Within r²SCAN + transition-state theory with a kT/h prefactor, a regular Si-O bond near the interface of SiO2 on the polar faces of 4H-SiC (0.1 Å into the amorphous SiO2 from interface 1, the Si face, (0001), of 4H-SiC against SiO2, total charge 0, reaction: Si-O + H2 → Si-H + H-O) (remark: one path at one site in one model; the reactants have a lower arrangement; not checked against measurements) is found to have a lg(k_f/s⁻¹), ZPE-corrected, at 125 °C of -2.5 and a lg(k_f/s⁻¹), ZPE-corrected, at 400 °C of 4.1.